Calculated properties

Task: estimate the DFT-LDA result for a tetragonal niobium arsenide(1 0 0) slab (No. 109) (film 6.9 angstroms in thickness).
Answer: workfunction 4.8 eV

Q: What does GGA-PBEsol give for an orthorhombic dicalcium germanide(0 1 0) slab (No. 62) (film 4.8 angstroms in thickness)?
A: The workfunction is 2.2 eV.

Task: estimate the GGA-PBEsol result for the (11-20) surface of CoNi (R-3m) (3.7 Å film).
Answer: workfunction 4.6 eV

Q: What does HSE06@PBE give for the (110) surface of Ag4WO4 (I4/mmm) (9.9 Å film)?
A: The calculated bandgap is 1.1 eV.

Q: What does r²SCAN give for a cubic LiPd2Cu(1 1 0) slab (No. 225) (film 10.6 angstroms in thickness)?
A: The calculated bandgap is 0.0 eV.

Task: estimate the GGA-PBEsol result for the (11-20) surface of CdInAlO4 (R3m) (5.0 Å film).
Answer: surface energy 1.1 J m⁻²

Q: What does GGA-PBE give for O_N (site 1 of 2) in β-silicon nitride (1/16 substitution)?
A: The unit-cell edge length a is 7.682 Å, the lattice parameter c is 2.939 Å, the doped-site bond distance d_avg, averaged over the 3 nearest neighbours is 1.825 Å and the change in cell volume per atom is 1.098 %.

Q: What does DFT-LDA give for rhombohedral ordered Hf0.5Zr0.5C (No. 166)?
A: The electronic DOS in a window of about ±0.2 eV centered on the Fermi energy is 0.150 states/eV per atom and the mean Fermi speed is 5.902 10⁵ m/s.

Task: estimate the GGA-PBE result for a hexagonal niobium monocarbide(10-10) slab (No. 194) (film 12.8 angstroms in thickness).
Answer: ⟨dNN⟩ 2.117 Å, geometric slab thickness excluding atomic radii 10.78 Å and minimum interatomic distance 2.055 Å

Task: estimate the GGA-PBE result for a (100) film of SrSnP (about 9 Å thick (on the ordered crystal's own axes), with Al for the outermost Sn).
Answer: calculated bandgap 0.0 eV

Q: What does GGA-PBE give for monoclinic Ge2CSi7 (No. 8)?
A: The volume per atom is 19 A^3/atom.

Q: What does GGA-PBE give for a neutral Si vacancy (site 1 of 2) in PtPdSi2 (P21/m) (32-atom cell)?
A: The electronic DOS in a window of about ±0.4 eV centered on the Fermi energy is 0.243 states/eV per atom.